[rVV10] Mo2 N6 Ta3 W1 [P3] (remark: doubtful: it includes the strain energy of another functional's geometry): ΔE_mix vs. P-6 TaMoN2 and P-6 TaWN2 = -1.867 meV per atom